(100)-oriented monoclinic Al₆P₃Sb₂As surface in C2, 6.1 Å film; DFT-PBE; electron affinity (EA) 4.91 eV